Calculated properties

r²SCAN run on polar orthorhombic (Pca21) Hf0.5Zr0.5O2 with Nd on 12.5% of the cation sites and compensating vacancies on 3.12% of the O sites, stress-free, one quasi-random Hf14Zr14Nd4O62 cell, single domain, axis 1 the long one and 3 along the polarization as counted from fluorite (remark: not checked against measurements) finished: elastic constant C44 = 74 GPa, elastic constant C55 = 57 GPa, elastic constant C66 = 94 GPa
r²SCAN run on polar orthorhombic (Pca21) HfO2 with Gd on 12.5% of the cation sites and Nb on 12.5% of the cation sites, stress-free, one quasi-random Hf24Gd4Nb4O64 cell, single domain, axis 1 the long one and 3 along the polarization as counted from fluorite (remark: not checked against measurements) finished: elastic constant C44 = 85 GPa, elastic constant C55 = 74 GPa, elastic constant C66 = 117 GPa
r²SCAN run on polar orthorhombic Hf0.5Zr0.5O2 with Ge substituting for 9.38% of the cations, zero stress, single Zr15Hf14Ge3O64 SQS, single domain, axis 1 ∥ long axis, axis 3 ∥ P (fluorite reference) (remark: not checked against measurements) finished: elastic constant C44 = 76 GPa, elastic constant C55 = 33 GPa, elastic constant C66 = 91 GPa
GGA-PBEsol run on Lu,Ta-codoped polar orthorhombic HfO2 (Pca2₁) with 3.12% Lu and 3.12% Ta on the cation sites, zero stress, single Hf30LuTaO64 SQS, single domain, axis 1 ∥ long axis, axis 3 ∥ P (fluorite reference) (remark: not checked against measurements) finished: elastic constant C44 = 90 GPa, elastic constant C55 = 91 GPa, elastic constant C66 = 132 GPa
DFT-LDA run on polar orthorhombic (Pca21) Hf0.5Zr0.5O2 with Gd on 6.25% of the cation sites and compensating vacancies on 1.56% of the O sites, (111) film at -1% biaxial strain, one quasi-random Hf15Zr15Gd2O63 cell, single domain, axis 1 the long one and 3 along the polarization as counted from fluorite (remark: not checked against measurements) finished: elastic constant C44 = 86 GPa, elastic constant C55 = 88 GPa, elastic constant C66 = 124 GPa
r²SCAN run on polar orthorhombic (Pca21) Hf0.25Zr0.75O2 with Gd on 12.5% of the cation sites and compensating vacancies on 3.12% of the O sites, stress-free, one quasi-random Zr21Hf7Gd4O62 cell, single domain, axis 1 the long one and 3 along the polarization as counted from fluorite (remark: not checked against measurements; the polar phase is strongly distorted; a more distorted form of the stress-free polar phase is lower; linear only in small strains) finished: elastic constant C44 = 49 GPa, elastic constant C55 = 44 GPa, elastic constant C66 = 60 GPa
HSE run on Hf0.5Zr0.5O2:Si (polar orthorhombic, Pca2_1) with Si on 6.25% of cation sites and 1.56% of O sites vacant, the vacancies uncompensated, zero stress, single Hf15Zr15Si2O63 SQS, single domain, axis 1 ∥ long axis, axis 3 ∥ P (fluorite reference) (remark: not checked against measurements; the polar phase is strongly distorted) finished: elastic constant C44 = 79 GPa, elastic constant C55 = 7 GPa, elastic constant C66 = 87 GPa
HSE run on polar orthorhombic (Pca21) ZrO2 with Sb on 12.5% of the cation sites and compensating vacancies on 3.12% of the O sites, stress-free, one quasi-random Zr28Sb4O62 cell, single domain, axis 1 the long one and 3 along the polarization as counted from fluorite (remark: not checked against measurements) finished: elastic constant C44 = 70 GPa, elastic constant C55 = 42 GPa, elastic constant C66 = 71 GPa
HSE run on Hf0.5Zr0.5O2:Ge (polar orthorhombic, Pca2_1) with Ge on 3.12% of cation sites and 3.12% of O sites vacant, the vacancies uncompensated, zero stress, single Zr16Hf15GeO62 SQS, single domain, axis 1 ∥ long axis, axis 3 ∥ P (fluorite reference) (remark: not checked against measurements) finished: elastic constant C44 = 88 GPa, elastic constant C55 = 80 GPa, elastic constant C66 = 113 GPa
r²SCAN run on polar orthorhombic (space group No. 29) Hf0.5Zr0.5O2 with Al on 6.25% of cation sites, compensating V_O on 1.56% and uncompensated V_O on 3.12% of O sites, zero stress, single Hf15Zr15Al2O61 SQS, single domain, axis 1 ∥ long axis, axis 3 ∥ P (fluorite reference) (remark: not checked against measurements) finished: elastic constant C44 = 70 GPa, elastic constant C55 = 50 GPa, elastic constant C66 = 101 GPa
r²SCAN run on polar orthorhombic (Pca21) Hf0.5Zr0.5O2 with La on 6.25% of the cation sites and P on 6.25% of the cation sites, stress-free, one quasi-random Hf14Zr14La2P2O64 cell, single domain, axis 1 the long one and 3 along the polarization as counted from fluorite (remark: not checked against measurements; the polar phase is strongly distorted; a more distorted form of the stress-free polar phase is lower) finished: elastic constant C44 = 66 GPa, elastic constant C55 = 25 GPa, elastic constant C66 = 48 GPa
GGA-PBEsol run on HfO2 (polar orthorhombic Pca2₁) doped with Cd on 3.12% of the cation sublattice and charge-balanced by vacancies on 1.56% of O sites, zero stress, single Hf31CdO63 SQS, single domain, axis 1 ∥ long axis, axis 3 ∥ P (fluorite reference) (remark: not checked against measurements) finished: elastic constant C44 = 85 GPa, elastic constant C55 = 85 GPa, elastic constant C66 = 121 GPa